Computed values

## MgHfMn2 [Cm]
r2SCAN results
magnetization M: 0.0 μB/atom

## Ge5Se4S [Pnma]
HSE06+D3 results
average volume per atom: 23 Å^3/atom

## Ba2WS5 [P21/c]
r2SCAN results
average volume per atom: 30 Å^3/atom

## Nb4B [P42/mnm]
r2SCAN results
formation energy: -0.3 eV/atom

## LiZn2ScS4 [R-3m]
derived from r²SCAN and from the RPA on formation and cohesion (on r²SCAN's orbitals) results
volumetric heat of formation (RPA, exothermic positive): 12.42 kJ/cm³

## ZnTi2Te4 [Fd-3m]
r2SCAN results
G-modulus: 23 GPa
Young's modulus of elasticity: 61 GPa

## FeRuRhSn [F-43m]
r2SCAN results
average volume per atom: 15 Å^3/atom

## Fe7Te2I10 [C2/m]
r²SCAN+U+rVV10 results
magnetisation with non-collinear order allowed: 0.00 T
m_net per magnetic atom (spins free to rotate): 0.00 μB